At the r²SCAN level, tetragonal KNiO (I4/mmm) shows a density of 3.28 g/cm³, an energy above competing phases of 105 meV/atom and a cohesive energy of 3.79 eV/atom.